rev-vdW-DF2 gives N2O(ads) → NO(ads) + N(ads) on the Ir(111) surface a N-N distance in the transition state (breaking bond) of 1.82 Å, a magnitude of the transition state's imaginary frequency (rigid slab) of 343 cm-1, a net Bader charge on the adsorbate in the transition state of -0.71 e and a zero-point correction to the forward barrier of -0.03 eV.
rev-vdW-DF2 predicts that NHN(ads) → NH(ads) + N(ads) on the Mo(111) surface has a N-N distance in the transition state (breaking bond) of 1.70 Å, a magnitude of the transition state's imaginary frequency (rigid slab) of 495 cm-1, a net Bader charge on the adsorbate in the transition state of -1.58 e and a zero-point correction to the forward barrier of -0.05 eV.
rev-vdW-DF2 gives N2* → 2 N* on Ru(10-15) a N-N distance in the transition state (breaking bond) of 1.80 Å, a magnitude of the transition state's imaginary frequency (rigid slab) of 500 cm-1, a net Bader charge on the adsorbate in the transition state of -1.33 e and a zero-point correction to the forward barrier of -0.04 eV.
rev-vdW-DF2 gives the reaction NHN* → NH* + N* on Ni(111) a N-N distance in the transition state (breaking bond) of 1.74 Å, a magnitude of the transition state's imaginary frequency (rigid slab) of 562 cm-1, a net Bader charge on the adsorbate in the transition state of -1.02 e and a zero-point correction to the forward barrier of -0.02 eV.